Simulation summary

* Be<sub>3</sub>ZnSe<sub>4</sub> (P-43m, No. 215): r²SCAN net magnetization 0.00 μB/atom
* TiSr<sub>2</sub>Na<sub>4</sub>As<sub>4</sub> (Cc, No. 9): HSE06 net magnetization 0.00 μB/atom
* Ti<sub>4</sub>Ni<sub>15</sub>O<sub>24</sub> (P-3m1, No. 164): r2SCAN+U net magnetization 0.37 μB/atom
* La3YTi4O14 (R-3m): r²SCAN net magnetization 0.00 μB/atom
* Li5Ba3Cu2 (P4/mbm): r²SCAN net magnetization 0.00 μB/atom
* Cr<sub>5</sub>ZnSe<sub>8</sub> (F-43m, No. 216): r²SCAN net magnetization 1.14 μB/atom
* Fe<sub>7</sub>Li<sub>5</sub>O<sub>12</sub> (C2, No. 5): r2SCAN+U net magnetization 0.54 μB/atom
* Al<sub>3</sub>CuSb<sub>2</sub>Te<sub>2</sub> (P-4m2, No. 115): r²SCAN net magnetization 0.00 μB/atom